Simulation summary

PBE+U gives Na2Co4Zn2O7 [P42nm] an average volume per atom of 13 Å^3/atom.

DFT-PBE predicts that Ga5Al2P2As5 [R3m, #160] (+1.5% [1-100] uniaxial strain) has a ΔE vs. the undeformed cell of 1.658 meV per atom and a uniaxial stress (tension positive) of 1.630 GPa.

r²SCAN+rVV10 gives SrTiNi2Sb2 [R3m, #160] (remark: doubtful: it includes the strain energy of another functional's geometry) a formation energy per atom of -0.7 eV/atom.

DFT-PBEsol gives ordered Mg0.75Zn0.25S [Pm-3m, #221] a compression modulus of 83 GPa.

rev-vdW-DF2 predicts that Ge2Y2Te5 [P-3m1] (on the lattice of Ge2Sb2Te5) has a computed Eg^dir of 0.862 eV.

DFT-HSE06 predicts that Pb2Se2VO8Cl [P21, #4] has a computed Eg of 2.4 eV. When Pb2Se2VO8Cl (monoclinic) is measured, the band gap is 2.41 eV.

MACE-MPA-0 (machine-learned potential) gives ordered Cd0.5Zn0.5O [P3m1, #156] (+1% biaxial strain parallel to (0001)) a ΔE vs. the undeformed cell of 1.283 meV per atom and a mean in-plane stress σ∥ (positive = tensile) of 1.396 GPa.

PET-MAD-S 1.6 (machine-learned potential) predicts that In2GaAlN4 [P21, #4] (strained +3% in shear between [100] and [010]) has a lowest optical phonon frequency at Γ (imaginary shown as negative) of 104.0 cm⁻¹.

B3PW91 predicts that Ti2O3 [R-3m, #166] (under 6 GPa pressure) (remark: doubtful: the step to a band edge, which was taken from another method's bands, may not hold here) has a computed Eg of 2.2 eV. When Ti2O3 (corundum) at ambient pressure is measured, the band gap is 0.1 eV (approximate, low-temperature semiconducting phase).

DFT-PBE gives Hf2ZrSnS8 [I-42m] a formation energy per atom of -1.1 eV/atom.

DFT (LDA) predicts that α-Ca (under 4 GPa pressure) has an average DOS within approximately ±0.2 eV of the Fermi level of 1.076 states/eV per atom.

DFT-PBEsol predicts that ordered Mg0.5Zn0.5O [R-3m, #166] has a volumetric mass density of 5.294 g/cm^3 and an average distance from each atom to its closest neighbor of 2.111 Å.